DFT results

CuAsF₆ [No. 12], (1 1 -2)-oriented surface | r²SCAN | surface energy γ: 0.1 J m-2
Mg2In2Se5 [R3m] | r2SCAN+rVV10 | net magnetization: 0.0 μB per atom
NiMnF8 [C2/m] | HSE06 | calculated energy gap: 0.8 eV
calcium germanide (Ca₃Ge₂) [No. 148], (0001)-oriented surface | r²SCAN | ionization potential (IP): 2.7 eV
samarium silver antimonide (Sm₅Ag₂Sb) [No. 140], (1 0 2)-oriented surface | r2SCAN+rVV10 | surface energy γ: 1.1 J m-2
nickel copper zinc silicide (Ni₂CuZn₂Si) [No. 123], (1 1 1)-oriented surface, NM calculation | r²SCAN | electron work function: 4.6 eV
intermetallic NbAgZn [No. 67], (0 0 1)-oriented surface | r²SCAN | electron work function: 4.0 eV
K₃SbS₃ [No. 198] | HSE06 | calculated lowest direct bandgap: 3.65 eV | calculated fundamental gap including spin–orbit effects: 3.51 eV